| crystal | system | theory | remark | result |
|---|---|---|---|---|
| Al(N(CH3)3)(ads) → Al(ads) + N(CH3)3(ads) on Rh(111) | - | rev-vdW-DF2 | - | Al-N bond length in the transition state (breaking bond) 3.31 angstrom; magnitude of the imaginary vibrational wavenumber at the saddle point, slab kept rigid 73 cm⁻¹; total net Bader charge of the adsorbed species in the TS geometry 1.24 e; ΔE_ZPE‡ for the forward reaction -0.08 eV |
| Si0.5Ge0.5(100)-2×1 with one Cl saturating the dangling bond of each dimer atom | etch step (*Ge)SiCl3 → *GeCl + SiCl2(g) (SiCl2 leaving; once the site has reacted with 2 HCl), at the Si that starts bonded to Cl at 2.03, Cl at 2.03, Cl at 2.04 and Ge at 2.43 Å, whose 2.03 Å bond breaks, whose 2.43 Å bond breaks, 1.22 nm² cell | transition-state theory on HSE06-D3(BJ)//r2SCAN+rVV10 with a ωB97M-V cluster correction | r2SCAN+rVV10 missed its lab check on barriers; includes the strain of a crowded layer; one random arrangement of the alloy | log10 of the barrier-crossing rate constant in s⁻¹ at 25 °C -20.1; log10 of the barrier-crossing rate constant in s⁻¹ at 250 °C -5.6; log10 of the barrier-crossing rate constant in s⁻¹ at 600 °C 2.2 |